{"formula": "tetragonal YAgTe2", "sg": "P-421m", "xc": "derived from AMSET without the carriers' screening of phonons (r2SCAN's bands fitted to HSE06's, with spin-orbit coupling), and from the phonons' Boltzmann equation (r2SCAN+rVV10)", "n-type zT_max at 900 K with κ_lat extrapolated from 300 K": 1.66}
{"formula": "tetragonal Mg2CdZn2Te5", "sg": "I-4m2", "xc": "derived from AMSET without the carriers' screening of phonons (r2SCAN's bands fitted to HSE06's, with spin-orbit coupling), and from the phonons' Boltzmann equation (r2SCAN+rVV10)", "n-type zT_max at 900 K with κ_lat extrapolated from 300 K": 0.25}
{"formula": "zircon-type ThGeO4", "xc": "derived from AMSET without the carriers' screening of phonons (r2SCAN's bands fitted to HSE06's, with spin-orbit coupling), and from the phonons' Boltzmann equation (r2SCAN)", "n-type zT_max at 900 K with κ_lat extrapolated from 300 K": 0.0463}
{"formula": "trigonal Lu2UO6", "sg": "P321", "case": "temperature: 900, bands: hse06, carriers: electrons, doping: 19", "xc": "derived from AMSET without the carriers' screening of phonons (r2SCAN's bands fitted to HSE06's, with spin-orbit coupling), and from the phonons' Boltzmann equation (r2SCAN)", "n-type zT_max at 900 K with κ_lat extrapolated from 300 K": 0.013}
{"formula": "rhombohedral AuScS2", "sg": "R-3m", "xc": "derived from AMSET without the carriers' screening of phonons (r2SCAN's bands fitted to HSE06's, with spin-orbit coupling), and from the phonons' Boltzmann equation (r2SCAN)", "n-type zT_max at 900 K with κ_lat extrapolated from 300 K": 0.631}
{"formula": "monoclinic Zn3SeS2", "sg": "Cc", "xc": "derived from AMSET without the carriers' screening of phonons (r2SCAN's bands fitted to HSE06's, with spin-orbit coupling), and from the phonons' Boltzmann equation (r2SCAN)", "n-type zT_max at 900 K with κ_lat extrapolated from 300 K": 0.084}
{"formula": "tetragonal Mg2GeSiP4", "sg": "I-4", "xc": "derived from AMSET without the carriers' screening of phonons (r2SCAN's bands fitted to HSE06's, with spin-orbit coupling), and from the phonons' Boltzmann equation (r2SCAN)", "n-type zT_max at 900 K with κ_lat extrapolated from 300 K": 0.26}
{"formula": "hexagonal YGaO3", "sg": "P63cm", "xc": "derived from AMSET without the carriers' screening of phonons (r2SCAN's bands fitted to HSE06's, with spin-orbit coupling), and from the phonons' Boltzmann equation (r2SCAN)", "n-type zT_max at 900 K with κ_lat extrapolated from 300 K": 0.0517}
{"formula": "rhombohedral SnGeO3", "sg": "R-3", "xc": "derived from AMSET without the carriers' screening of phonons (r2SCAN's bands fitted to HSE06's, with spin-orbit coupling), and from the phonons' Boltzmann equation (r2SCAN+rVV10)", "n-type zT_max at 900 K with κ_lat extrapolated from 300 K": 0.1}
{"formula": "SrBiO3", "sg": "P21/c", "xc": "derived from AMSET without the carriers' screening of phonons (r2SCAN's bands fitted to HSE06's, with spin-orbit coupling), and from the phonons' Boltzmann equation (r2SCAN)", "n-type zT_max at 900 K with κ_lat extrapolated from 300 K": 0.413}
{"formula": "cubic Sr2Si", "sg": "Fm-3m", "case": "temperature: 300", "xc": "derived from AMSET without the carriers' screening of phonons (r2SCAN's bands fitted to HSE06's, with spin-orbit coupling), and from the phonons' Boltzmann equation (r2SCAN)", "n-type zT_max at 900 K with κ_lat extrapolated from 300 K": 0.451}
{"formula": "monoclinic Ga4SnO8", "sg": "C2/m", "xc": "derived from AMSET without the carriers' screening of phonons (r2SCAN's bands fitted to HSE06's, with spin-orbit coupling), and from the phonons' Boltzmann equation (r2SCAN)", "n-type zT_max at 900 K with κ_lat extrapolated from 300 K": 0.048}
{"formula": "NaGaW2O8", "sg": "C2/c", "case": "temperature: 300", "xc": "derived from AMSET without the carriers' screening of phonons (r2SCAN's bands fitted to HSE06's, with spin-orbit coupling), and from the phonons' Boltzmann equation (r2SCAN+U)", "n-type zT_max at 900 K with κ_lat extrapolated from 300 K": 0.085}
{"formula": "MgZn2Se3", "sg": "Imm2", "xc": "derived from AMSET without the carriers' screening of phonons (r2SCAN's bands fitted to HSE06's, with spin-orbit coupling), and from the phonons' Boltzmann equation (r2SCAN+rVV10)", "n-type zT_max at 900 K with κ_lat extrapolated from 300 K": 0.106}
{"formula": "hexagonal La3CuSiSe7", "sg": "P63", "xc": "derived from AMSET without the carriers' screening of phonons (r2SCAN's bands fitted to HSE06's, with spin-orbit coupling), and from the phonons' Boltzmann equation (r2SCAN+rVV10)", "n-type zT_max at 900 K with κ_lat extrapolated from 300 K": 0.472}
{"formula": "orthorhombic Cs2Sn2O3", "sg": "Pnma", "xc": "derived from AMSET without the carriers' screening of phonons (r2SCAN's bands fitted to HSE06's, with spin-orbit coupling), and from the phonons' Boltzmann equation (r2SCAN+rVV10)", "n-type zT_max at 900 K with κ_lat extrapolated from 300 K": 0.464}